r²SCAN+rVV10 run on Nb3TeICl6 (space group P3m1, trigonal) finished: bulk modulus divided by modulus of rigidity = 1.73, P-wave velocity VP = 3.15 km s⁻¹, transverse sound velocity = 1.80 km s⁻¹, mean sound velocity vm = 2.00 km s⁻¹, Debye temperature (ΘD) = 201 K, glass limit of κ_lat = 0.43 W/m·K